| compound | space group | system | functional | remark | surface energy per unit area [J/m2] | lab value |
|---|---|---|---|---|---|---|
| Ta2Nb3WC6 (tantalum niobium tungsten carbide) | C2/m, No. 12 | (100) surface plane, 9.4-Å-thick slab | PET-OMAD-S (machine-learned potential) | - | 3.12 | - |
| marcasite-type ruthenium diantimonide | - | (010) surface plane, 16.7-Å-thick slab | r2SCAN | doubtful: it includes the strain energy of another functional's geometry | 1.20 | - |
| hcp lanthanum metal | P6_3/mmc, No. 194 | (0001) surface plane, 11.9-Å-thick slab | r2SCAN | - | 0.74 | - |
| TiZrGeSi3 | C2, No. 5 | (100) surface plane, 4.3-Å-thick slab | PBE | doubtful: it includes the strain energy of another functional's geometry | 1.47 | - |
| aluminium (Al) | - | (110) surface plane, 7.1-Å-thick slab | EAM (force field) | - | 1.04 | Al (Fm-3m): mean surface energy 1.08 J/m² (solid at melting point) |
| rutile-type zirconium(IV) oxide | - | (100) surface plane, 9.7-Å-thick slab | PBEsol | - | 1.22 | ZrO2 (monoclinic, P21/c): mean surface energy 2.9 J/m² (surface enthalpy, hydrated surface, averaged over facets, calorimetry on nanoparticles) |
| monoclinic InGaO3 | C2/m | (100) surface, 19.1 Å film | PBEsol | - | 0.50 | - |
| VWN2 (vanadium tungsten nitride) | Imm2, No. 44 | (100) surface plane, 7.0-Å-thick slab | r2SCAN | - | 2.83 | - |
| brookite titanium(IV) oxide | Pbca, No. 61 | (010) surface plane, 9.3-Å-thick slab | PBEsol | doubtful: it includes the strain energy of another functional's geometry | 1.04 | TiO2 (brookite, Pbca): mean surface energy 1 J/m² (calorimetry) |
| SrSbBr | Fdd2, No. 43 | (100) surface plane, 4.9-Å-thick slab | PBEsol | doubtful: the cells may differ in a second way, such as a distortion that only some of them made, so their differences needn't come from the stated change | -0.07 | - |
| indium monophosphide (InP) | - | (110) surface plane, 16.8-Å-thick slab | PET-OMat-S (machine-learned potential) | - | 0.58 | surface energy 0.86 J/m² ((110) face, fracture surface energy) |
| HfZrNbN3 (hafnium zirconium niobium nitride) | I4mm, No. 107 | (110) surface plane, 8.9-Å-thick slab | PET-OMat-S (machine-learned potential) | - | 1.15 | - |